Simulation summary

At the r2SCAN with hybrid band edges level, an a-Ti0.6P0.4O2.2/GaN stack (remark: a learned potential made the glass; this method failed a lab check: barrier for electrons) shows a conduction band offset (insulator minus the semiconductor) of 1.39 eV. When Ta on Ta2O5 is measured, the Schottky barrier for electrons is 1.1 eV (plasma-anodized film). According to r2SCAN+rVV10 with HSE06 band edges, the Ta2O5(110) (B-type pentoxide structure)/Ta(110) interface has an electron injection barrier of 0.669 eV. According to r2SCAN+rVV10, K4InBr4Cl (space group I4/m) has a bulk elastic modulus of 19 GPa. At the r2SCAN+rVV10 with HSE06 band edges level, V2C(111) [Pbcn]/HfO2(11-1) [P21/c] (remark: this method failed a lab check: a barrier's change between two metals on one substrate) shows an electron injection barrier of 1.45 eV and a hole injection barrier of 4.21 eV. At the r2SCAN+rVV10 with HSE06 band edges level, MoSi2(001) [I4/mmm]/Li2ZrF6(10-10) [P-31m] (remark: this method failed a lab check: a barrier's change between two metals on one substrate) shows an electron injection barrier of 2.83 eV and a hole injection barrier of 6.15 eV. According to r2SCAN+rVV10 with HSE06 band edges, the ZnS(100) [F-43m]/BaI2(100) [Pnma] heterojunction has a VBM of the film relative to the substrate of 0.396 eV and a CBM of the film relative to the substrate of -0.0965 eV. At the r2SCAN+rVV10 level, an Au(111) [Fm-3m]/CaSnF6(11-20) [R-3] stack, coincidence cell 2 shows a shortest nearest-neighbour distance across the interface of 2.50 Å and an interface dipole of 0.263 eV. At the r2SCAN meta-GGA level, Zr4InSi4 (space group Immm) (remark: the crystal is unstable) shows an energy liberated by reaction with solid Al of 0.28 eV per Al atom. According to r2SCAN+rVV10 with HSE06 band edges, the BaF2(110) [Fm-3m]/CsBr(110) [Pm-3m] heterojunction has a VBM of the film relative to the substrate of -2.78 eV and a CBM of the film relative to the substrate of 0.493 eV. At the r2SCAN+rVV10 level, a SrF2(110) [Fm-3m]/MoS2(0001) [P63/mmc] stack, coincidence cell 2 shows a work of interfacial separation of 0.303 J/m2, a shortest nearest-neighbour distance across the interface of 3.13 Å and an interface dipole of -0.294 eV. At the HSE06 hybrid DFT level, Hg4InGa7O16 (space group Pmc21) shows a Nv*K* (electrons, HSE06) of 1, a HSE06 conduction-band effective mass in the light-mass direction of 0.29 m₀, a largest principal electron effective mass (HSE06) of 0.48 m₀, a smallest HSE06 direct gap between the first and second conduction bands near the band edge of 0.88 eV, an assured Nv*K* for electrons (HSE06) of 1 and an assured DOS mass md* for electrons from HSE06 of 0.39 m₀. According to r2SCAN+rVV10, I-42m Cu2WS4(001) on P4/nmm WO3(001) has a work of interfacial separation of 0.256 J/m2, a shortest nearest-neighbour distance across the interface of 3.04 Å and an interface dipole of -0.460 eV. At the r2SCAN meta-GGA level, KLaO2 (space group R-3m) (partner: Al(001), face: (1 0 7)) shows a r²SCAN adhesion energy per unit area on aluminum (001) of 0.11 J/m2. At the r2SCAN with HSE06 band edges level, TiSi3 on top of a-HfO2 (remark: a learned potential made the glass; doubtful) shows a hole injection barrier of 4.05 eV. At the r2SCAN+rVV10 with HSE06 band edges level, the CaI2(0001) [P-3m1]/CuBS2(101) [I-42d] heterojunction shows a VBM of the film relative to the substrate of -1.74 eV and a CBM of the film relative to the substrate of -0.200 eV. According to r2SCAN+rVV10 with HSE06 band edges, the SrTiO3(110) [Pm-3m]/AlInP2(100) [P-4m2] [zincblende (110)] heterojunction has a VBM of the film relative to the substrate of -3.15 eV and a CBM of the film relative to the substrate of -2.00 eV. According to r2SCAN+rVV10, an AlGaAs2(100) [P-4m2] [zincblende (110)]/CdSiAs2(110) [I-42d] stack has a work of interfacial separation of 1.70 J/m2, a shortest nearest-neighbour distance across the interface of 2.40 Å and an interface dipole of 0.0279 eV. According to r2SCAN+rVV10, a Pt(100) [Fm-3m]/LaLuO3(100) [Pnma] stack has a shortest nearest-neighbour distance across the interface of 2.06 Å and an interface dipole of 1.94 eV. According to r2SCAN+rVV10, a Ca(111) [Fm-3m]/Ti3Al(0001) [P63/mmc] stack, coincidence cell 2 has a work of interfacial separation of 2.25 J/m2, a shortest nearest-neighbour distance across the interface of 3.00 Å and a work function difference (film minus the substrate) of -1.07 eV. At the r2SCAN+rVV10 with HSE06 band edges level, the Al2O3(0001) [R-3c]/SrMg2Sb2(0001) [P-3m1] heterojunction shows a VBM of the film relative to the substrate of -4.39 eV and a CBM of the film relative to the substrate of 2.51 eV. At the r2SCAN+rVV10 level, a Ti(10-10) [P63/mmc]/NaI(100) [Fm-3m] stack (remark: this method failed a lab check: work of separation) shows a work of interfacial separation of 0.893 J/m2. According to r2SCAN+rVV10, monolayer PtSe2 on Cu(110) has a rigid work of separation of 1.28 J/m2, a sheet-to-surface distance of 2.08 Å, a WF of the contact of 4.52 eV and an E_vac(with sheet) − E_vac(without sheet) of 0.344 eV. Experimentally, HfV2 (Fd-3m) has a band gap of 0 eV (C15 Laves (MgCu2 type), a metal, no gap). At the DFT (PBEsol) level, C15 HfV2 shows a computed band-gap energy of 0.00 eV. At the r2SCAN+rVV10 with HSE06 band edges level, the GaP(110) [F-43m]/GaAs(100) [F-43m] heterojunction, coincidence cell 2 shows a VBM of the film relative to the substrate of -0.281 eV and a CBM of the film relative to the substrate of 0.626 eV.